Si<sub>3</sub>GeSn<sub>2</sub> (space group P3m1), (11-20) surface, 6.3-Å-thick slab passivated with hydrogen; revPBE; electron affinity: 3.23 eV
rock-salt lead(II) sulfide, neutral Pb-site vacancy (V<sub>Pb</sub>), Pb-rich limit, 32-atom supercell; SevenNet-l3i5 (machine-learned potential); defect formation energy: 1.70 eV
Si3N4, (0001) film, about 7 Å thick, with P for the outermost N; revPBE+D3(BJ); calculated band gap: 1.33 eV
lutetium scandium nickel antimonide (LuScNi<sub>2</sub>Sb<sub>2</sub>) (space group R3m), neutral Sc antisite on the Lu site (Sc<sub>Lu</sub>), 24-atom supercell; DFT-PBE; calculated widest gap near the Fermi level: 0.265 eV; calculated gap between filled and empty levels: 0.265 eV
ordered SnGe<sub>0.5</sub>Si<sub>1.5</sub>N<sub>4</sub> (space group Pm); DFT-PBE; lattice constant a: 8.100 Å; lattice constant b: 3.110 Å; lattice constant c: 8.174 Å; density: 4.655 g/cm³; mean distance to the nearest neighbour: 1.800 Å; β of the conventional cell: 118.7 °
ZnSnPAs (space group Cc); PET-OMAD-S (machine-learned potential); shear modulus (Hill average): 32.06 GPa; Young's modulus (Hill average): 82.39 GPa; Poisson's ratio (Hill average): 0.285; longitudinal speed of sound in a polycrystal: 4.571 km/s; transverse speed of sound in a polycrystal: 2.507 km/s; elastic Debye temperature: 290.1 K
HfZrO4, sheet; WC; calculated band gap: 4.48 eV
PtNi2, (001) film, about 12 Å thick ({110} on the underlying cubic axes), with Pd for the outermost Ni; DFT-PBEsol; net moment: 0.47 μB/atom
Ga<sub>2</sub>NP (space group Pmn2<sub>1</sub>), (100) surface, film thickness 7.0 Å; DFT (LDA); electron affinity: 3.98 eV
titanium molybdenum nitride (TiMoN<sub>2</sub>) (space group P-6m2), (11-20) surface, film thickness 5.7 Å; DFT (LDA); density of states within about 0.2 eV of the Fermi level: 0.893 states/eV per atom
Na-Hg compound NaHg<sub>2</sub> (space group P6/mmm), (11-20) surface, film thickness 10.3 Å; DFT-PBEsol (remark: doubtful: it includes the strain energy of another functional's geometry); surface energy: 0.47 J/m2
strontium copper oxide (SrCu<sub>2</sub>O<sub>3</sub>) (space group Pmmn), (100) surface, film thickness 8.0 Å; MACE-MPA-0 (machine-learned potential); surface energy: 0.69 J/m2
platinum palladium silicide (PtPdSi<sub>2</sub>) (space group Pmn2<sub>1</sub>), (100) surface, film thickness 7.2 Å; DFT (r2SCAN) (remark: doubtful: it includes the strain energy of another functional's geometry); surface energy: 1.52 J/m2
rutile VO2 (space group P42/mnm), (001) surface, 6.8 Å film; DFT (LDA); density of states within about 0.2 eV of the Fermi level: 0.651 states/eV per atom
InAlS2, sheet; DFT-PBE (remark: doubtful); ionization energy: 6.63 eV
ordered In<sub>0.5</sub>Al<sub>0.5</sub>N (space group R3m), (11-20) surface, film thickness 9.9 Å; HSE06@PBE; calculated smallest direct gap: 2.026 eV; vs experiment: In0.5Al0.5N (alloy, wurtzite, P63mc): optical gap 2.56 eV (film, sputtered on sapphire, degenerate n-type 10^20-10^21 cm-3, Burstein-Moss shifted)
MnAs<sub>2</sub>O<sub>6</sub> (space group P-31m), neutral As-site vacancy (V<sub>As</sub>), 27-atom supercell, referenced to the pure elements; DFT-PBE (remark: doubtful); defect formation energy: 4.81 eV
γ-TiCu (space group P4/nmm), (101) surface, film thickness 11.1 Å; PET-OMAD-S (machine-learned potential); surface energy: 2.32 J/m2
PbSi<sub>3</sub>C<sub>2</sub>Ge<sub>2</sub> (space group Cmm2); WC (remark: doubtful: it includes the strain energy of another functional's geometry); energy of formation: 0.43 eV/atom
tin platinum selenide (SnPtSe<sub>4</sub>) (space group P-3m1), neutral Sn antisite on the Se site (Sn<sub>Se</sub>) (next to 3 Pt), 24-atom supercell; DFT (LDA); density of states within about 0.4 eV of the Fermi level: 0.302 states/eV per atom
Ga<sub>3</sub>Al<sub>3</sub>N<sub>3</sub>As<sub>2</sub>P (space group P31m), Zn dopant on a Ga site (Zn<sub>Ga</sub>) (3-fold site), sublattice concentration 1/9; PBEsol+D3(BJ); density of states within about 0.4 eV of the Fermi level: 0.136 states/eV per atom
BiSbSe3 (space group C2/m); PBE+D3(BJ); mean spacing of the layers: 9.148 Å
hafnium tin oxide (HfSn<sub>3</sub>O<sub>8</sub>) (space group P2/m); DFT-PBEsol; calculated widest gap near the Fermi level: 1.559 eV; calculated gap between filled and empty levels: 1.559 eV
palladium ditelluride (space group Pa-3), (111) surface, film thickness 3.8 Å; DFT-PBEsol (remark: doubtful); work function: 4.85 eV